Within DFT (r2SCAN), La3ThPa2N6 (space group C2/m) is found to have a resistivity times mean free path along worst axis of 25.7 ×10⁻¹⁶ Ω m².

Within DFT (r2SCAN), BaPt3As (space group Cmcm) is found to have an electrons per atom (filled shells, As 4p) of 3.6 and a band centre from the Fermi level (filled shells, As 4p) of -4.85 eV.

LaRh3Si7 (space group R-3c) was studied in DFT (r2SCAN), where its volume equals 15.6 Å³ per atom.

Within r2SCAN+rVV10, YbAuBi (space group P6_3mc) (remark: metallic, and in good metals electrons carry most of the heat) is found to have an electronic thermal conductivity by Wiedemann Franz at 300 K (r2SCAN) of 8.5 W/(m K), a bulk over shear modulus of 3.39, a longitudinal sound speed of 2.64 km/s, a transverse sound speed of 1.21 km/s, a mean sound speed of 1.37 km/s, a Debye temperature of 139 K and a minimum lattice thermal conductivity of 0.33 W/(m K).

Within DFT (r2SCAN), BaFeIrP2 (space group I-4m2) is found to have an electrons per atom (filled shells, Ba 5p) of 6.0, a band centre from the Fermi level (filled shells, Ba 5p) of -14.17 eV, an electrons per atom (filled shells, Fe 3d) of 6.9, a band centre from the Fermi level (filled shells, Fe 3d) of -2.64 eV, an electrons per atom (filled shells, Ir 5d) of 8.1 and a band centre from the Fermi level (filled shells, Ir 5d) of -4.03 eV.

La2IrPt3Sn4 (space group P-4m2) was studied in DFT (r2SCAN), where its plasma frequency equals 3.81 eV, its rms Fermi velocity equals 4.63 ×10⁵ m/s, its resistivity times mean free path equals 16.6 ×10⁻¹⁶ Ω m², its lowest plasma frequency equals 2.22 eV, its highest plasma frequency equals 4.39 eV and its resistivity times mean free path along best axis equals 12.6 ×10⁻¹⁶ Ω m².

V4Mo3Sn (space group P4/mmm) was studied in DFT (r2SCAN), where its resistivity times mean free path along worst axis equals 24.2 ×10⁻¹⁶ Ω m².

Within hybrid DFT (HSE06), PbMnNpO5 (space group P-1) is found to have a calculated least direct gap of 2.54 eV.

Within DFT (r2SCAN), ScMgZn (space group P63/mmc) is found to have a mean Bader basin volume (Sc) of 13.4 Å³, a mean Bader basin volume (Mg) of 7.7 Å³ and a mean Bader basin volume (Zn) of 36.6 Å³.

Within DFT (r2SCAN), Ca2LaNi4In2 (space group C2/m) is found to have an electrons per atom (filled shells, In 5s) of 1.4, a band centre from the Fermi level (filled shells, In 5s) of -6.10 eV, an electrons per atom (filled shells, In 5p) of 2.7 and a band centre from the Fermi level (filled shells, In 5p) of -2.41 eV.

Y3Ni7B2 (space group P63/mmc) was studied in DFT (r2SCAN), where its resistivity times mean free path along worst axis equals 21.9 ×10⁻¹⁶ Ω m².

LaYIrGe2 (space group C2/m) was studied in DFT (r2SCAN), where its electrons per atom (filled shells, Ir 5d) equals 8.1, its band centre from the Fermi level (filled shells, Ir 5d) equals -2.59 eV, its electrons per atom (filled shells, Ge 4s) equals 1.4, its band centre from the Fermi level (filled shells, Ge 4s) equals -8.73 eV, its electrons per atom (filled shells, Ge 4p) equals 3.0 and its band centre from the Fermi level (filled shells, Ge 4p) equals -2.71 eV.

TaNbRhPt (space group Pmmm) was studied in DFT (r2SCAN), where its nearest neighbours (Nb–Rh) equals 2.82 Å and its nearest neighbours (Ta–Pt) equals 2.82 Å.

Within DFT (r2SCAN), YCo2RuC (space group P4/mmm) is found to have a mean Bader charge (Y) of 1.60 e, a mean Bader charge (Co) of 0.00 e, a mean Bader charge (Ru) of -0.39 e and a mean Bader charge (C) of -1.22 e.

MgPdTi6S12 (space group C2/m) was studied in DFT (r2SCAN), where its volume equals 18.5 Å³ per atom.

Y2VRu5Si2 (space group P4/mbm) was studied in DFT (r2SCAN), where its states at the Fermi level per eV per atom of its element (Y 4d) equals 0.19, its states at the Fermi level per eV per atom of its element (V 3d) equals 0.29, its states at the Fermi level per eV per atom of its element (Ru 4d) equals 0.31 and its states at the Fermi level per eV per atom of its element (Si 3p) equals 0.18.